Calculated properties

Crystal  Space group  measured  Functional  Formation energy [eV per atom]
4H-InAs  P63mc  InAs (F-43m): formation enthalpy = -13.9 kcal/mol (298 K, hot-zone calorimetry)  r2SCAN+rVV10  -0.36
Dy2O2I  P-3m1, trigonal  -  r2SCAN+rVV10  -3.01
TaCs4AsS3  P-1, triclinic  -  HSE06+D3  -1.16
Ba5K2Cs2O7  P-3m1, trigonal  -  r2SCAN+rVV10  -2.19
AlNaSe2  I4/mcm, tetragonal  -  r2SCAN+rVV10  -1.20
Cr2Mg3O9  Cmcm, orthorhombic  -  r2SCAN  -2.35
SrGeTe2  R-3m  -  r2SCAN  -0.92
ZnCaBa  Cmcm, orthorhombic  -  r2SCAN  -0.15
Nb18N19  P-4m2  -  r2SCAN  -1.29
PtNi3La4  Pmm2, orthorhombic  -  r2SCAN  -0.51
AlVO4 (aluminum vanadate)  I-4, tetragonal  -  r2SCAN+U  -2.75
Li2WO4 (lithium tungstate)  Fd-3m, cubic  Li2WO4 (hexagonal, R-3): formation enthalpy = -1603.7 kJ/mol (298 K)  PBE0  -2.25
Ru2TaIn  Fm-3m  -  r2SCAN+rVV10  -0.44
GaYS3  Ama2, orthorhombic  -  r2SCAN+rVV10  -1.56
IrFeSc4CsTe2  P4/mmm, tetragonal  -  PBEsol  -0.86
Nb2CuNa3Sb2O12  P-1, triclinic  -  r2SCAN  -2.10